HfSSe, isolated sheet, two layers, parallel, Se over Hf / LDA / computed smallest direct gap: 1.349 eV